O vacancy near the interface of orthorhombic Hf0.5Zr0.5O2(100) on amorphous SiO2, 5.7 Å into the orthorhombic Hf0.5Zr0.5O2 from interface 2, at a site bonded to 2 Hf + 1 Zr
functional: TASK
remark: one site in one model; the defect moves or rebonds away from this site; the same calculation in HSE06 missed its lab check
ε(+2/0) above the valence band of orthorhombic-phase Hf0.5Zr0.5O2: 4.19 eV